Crystal; System; Functional; Remark; Electric quadrupole coupling constant C_Q of the O-17 nucleus [MHz]; Asymmetry parameter of the nuclear quadrupole interaction
InGaZnO4 in the amorphous state; "O atom (bonded to 3 In and 1 Zn; 3.17 Å from the defect) at an O vacancy (charge 0; the missing O was bonded to 1 In and 2 Ga; nearest metals Ga at 1.9 Å, In at 2.2 Å, Ga at 3.0 Å, In at 3.0 Å and Zn at 3.5 Å)"; DFT-r2SCAN; "such values missed their lab check; a learned potential made the glass; includes a lasting rearrangement of the glass"; -2.20; 0.15